According to r2SCAN + T-matrix and Boltzmann transport, In on C's site in 4H-SiC (P63mc) (4H polytype, hexagonal (h) C site, charge +2, 3 unpaired electrons, no free-carrier scattering, averaged over directions) (remark: this method missed its lab check on dopants that give free carriers; the defect's scattering is probably a little low; leaves out scattering by the defect's spin or reorientation) has a number density of defects degrading the 300 K lattice thermal conductivity by 10% of 2.7e+18 per cm³ and a number density of defects degrading the 300 K lattice thermal conductivity by 50% of 4e+19 per cm³.
At the r2SCAN + T-matrix and Boltzmann transport level, a Ru-for-Al substitution in wurtzite aluminium nitride (charge +1, no free-carrier scattering, averaged over directions) (remark: this method missed its lab check on dopants that give free carriers; the defect's scattering is probably a little low) shows a number density of defects degrading the 300 K lattice thermal conductivity by 10% of 2.5e+18 per cm³ and a number density of defects degrading the 300 K lattice thermal conductivity by 50% of 5e+19 per cm³.
According to r2SCAN + T-matrix and Boltzmann transport, Be on a lattice site in cubic diamond (carbon) (charge -2, no free-carrier scattering) (remark: this method missed its lab check on dopants that give free carriers) has a number density of defects degrading the 300 K lattice thermal conductivity by 10% of 9.1e+18 per cm³ and a number density of defects degrading the 300 K lattice thermal conductivity by 50% of 1.6e+20 per cm³.